crystal, theory, remark, thermodynamic energy threshold E_thr at 0 K [eV]
gas-phase dissociative electron attachment e⁻ + SiMe3(StBu) → SiMe2(StBu) + CH3⁻, PBE0-D3(BJ)//ωB97X-D3(BJ), not checked against measurements, 3.72
gas-phase dissociative ionization e⁻ + B(vinyl)Cl2 → BCl2 + C2H3⁺ + 2 e⁻, ωB97M-V//ωB97X-D3(BJ), not checked against measurements, 13.51
gas-phase dissociative ionization e⁻ + SiCl2(NHMe2) → SiCl2⁺ + HNMe2 + 2 e⁻, ωB97M-V//ωB97X-D3(BJ), not checked against measurements, 10.80
gas-phase dissociative electron attachment e⁻ + SiH2(SiMe3) → SiH2⁻ + SiMe3, PBE0-D3(BJ)//ωB97X-D3(BJ), not checked against measurements, 1.47